Calculated properties

Compound & Space group & Case & Method & Remark & Defect formation energy [eV] \\
\hline
RbAg3Se2 & P-3m1 & neutral Ag interstitial, 36-atom cell, from the pure elements & r²SCAN+rVV10 & doubtful: it includes the strain energy of another functional's geometry & 1.47 \\
Co₅Ir₂Ni₃ & No. 8 & v_Ni× (site 2 of 3), 30-atom supercell, referenced to the pure elements & SevenNet-0 (machine-learned potential) & - & 1.29 \\
ordered Hf₀.₂Ti₀.₈C & No. 139 & v_C× (next to 4 Hf and 2 Ti), 50-atom supercell, referenced to the pure elements & PET-OMat-S (machine-learned potential) & - & 0.59 \\
ordered CsMg₀.₅Cd₀.₅P & No. 115 & v_P×, 24-atom supercell, referenced to the pure elements & SevenNet-l3i5 (machine-learned potential) & - & 1.44 \\
CdCsLaTe₃ & No. 63 & La_Cd×, 36-atom supercell, referenced to the pure elements & AM05 & doubtful: it includes the strain energy of another functional's geometry & -0.51 \\
InNaSeTe & No. 9 & v_Te×, 32-atom supercell, referenced to the pure elements & LDA & doubtful: it includes the strain energy of another functional's geometry & 1.72 \\
CaCl₆CsMn & No. 5 & Clᵢ×, 27-atom supercell, referenced to the pure elements & HSE06 & doubtful: it includes the strain energy of another functional's geometry & 0.44 \\
Ba2MgSbO6 & Fm-3m & neutral Sb interstitial, 30-atom cell, from the pure elements & HSE06 & doubtful: it includes the strain energy of another functional's geometry & -2.21 \\
CaCu2P2 & I4/mmm & neutral Ca vacancy, 25-atom cell, from the pure elements & PBEsol & - & 2.28 \\
In3AlNP3 & Cm & neutral Al-on-In antisite (site 2 of 6), 48-atom cell, from the pure elements & optPBE-vdW & doubtful: it includes the strain energy of another functional's geometry & -1.45 \\
neptunium diboride & No. 191 & Hᵢ×, boron-rich, 24 atoms/cell & r²SCAN & doubtful & 0.47 \\
AgLa₆Mg₅ & No. 65 & Ag_La× (14-fold site), 36-atom supercell, referenced to the pure elements & r²SCAN+SOC & doubtful: it includes the strain energy of another functional's geometry & 1.08 \\
CuF₆MgNa & No. 149 & Cuᵢ×, 27-atom supercell, referenced to the pure elements & r²SCAN+rVV10 & - & -2.00 \\
In₃S₂Se₂ & No. 160 & v_In× (site 2 of 4), 28-atom supercell, referenced to the pure elements & SevenNet-0 (machine-learned potential) & - & 1.53 \\
C₄NZr₅ & No. 71 & v_C× (site 2 of 2), 30-atom supercell, referenced to the pure elements & optB86b-vdW & doubtful: it includes the strain energy of another functional's geometry & 1.45 \\
I₄In₂RbTl & No. 10 & In_Tl×, 32-atom supercell, referenced to the pure elements & PBEsol & - & 0.41 \\